[PBEsol on HSE06 geometries] bixbyite indium sesquioxide, point defect Os_{In}, charge +3, spin 1, on the In site with 6 O at a mean 2.19 Å, about C2 symmetry, nucleus: Os with 6 O at 1.85 to 2.08 Å, part of the defect and with the most spin: Voronoi spin population of the atom = 1.128 electrons